GGA-PBEsol predicts that C substituting for N (next to 1 Ge and 3 Si) in GeSi2N4 in Imma (6.25% C) has an a of 5.582 Å, a b of 5.647 Å, a lattice parameter c of 7.945 Å, an average nearest-neighbor distance at the 4-coordinate dopant site of 1.938 Å and an atomic volume change ΔΩ/Ω_0 of 1.102 %.